HfTiGe$_{2}$Si$_{2}$ in F222, -3% uniaxial strain along [100], other dimensions held / PBEsol / theoretical bandgap 0.00 eV
GeSnSe$_{4}$, free-standing 2D crystal / LDA / cell parameter a 3.659 Å / b lattice parameter 6.330 Å / avg. NN distance r$_{NN}$ 2.569 Å / out-of-plane distance between the outermost atoms 3.103 Å / shortest Sn–X distance (X in the first shell) 2.662 Å / largest Sn–ligand distance in the first coordination shell 2.670 Å
B27 iron monoboride, -1.2% biaxial strain in the (001) plane / PBE / magnetic moment 0.57 Bohr magnetons per atom [measured: unstrained FeB (FeB type, Pnma): saturation moment per atom = 0.56 μB (bulk magnetic measurements)]
NbP (niobium phosphide) in P6$_{3}$/mmc, started as wurtzite / AM05 / N(E) within ~0.2 eV of E$_{F}$ 0.491 states/eV per atom / modulus of rigidity (Hill average) 42.14 GPa / Young's modulus (Voigt–Reuss–Hill average) 115.4 GPa / total energy with respect to the I41md structure 535.1 meV per atom / ν (Hill average) 0.369
Mg4SnSiO8 in P3m1 / rigid-ion Morse (force field) / V/N 11.7 Å³ per atom
Ni$_{3}$Bi$_{4}$O$_{6}$F$_{6}$ in I$\bar{4}$3m / r²SCAN / maximum spin magnetic moment on a single atom 1.730 μB
GeSi$_{2}$ in I$\bar{4}$m2, +1% biaxial strain in the (001) plane / HSE06 / theoretical bandgap 0.95 eV
In2AlAsSb2 in Cm, on the lattice of In2AlPSb2 / PBEsol / theoretical min. direct gap 0.265 eV